Computed values

monoclinic Ru3SrO9 (P21/m), (021) facet, terminated by a half-occupied layer of O, with O, O, Ru2O, 3 O, O, SrO, 2 Ru, SrO, O, 3 O, Ru2O, O, O, 2 O and O beneath by r²SCAN => workfunction 5.81 eV
monoclinic Al2Ni4Y3 (C2/m), (001) facet, Y-terminated, with Ni beneath by r²SCAN => workfunction 2.88 eV